The removal of one surface atom as SiO(g) on O-covered 4H-SiC(11-20) (bare starting surface, 22.4 O nm⁻²) (A = 1.07 nm² per surface cell) was studied in rev-vdW-DF2//r2SCAN+rVV10 (remark: not checked against measurements; a lower structure may exist; a rebuilt layer, which a real surface needn't reach; an upper bound), where its energy required for removal at the least strongly held site found, any ligands being taken from the surface equals 6.55 eV.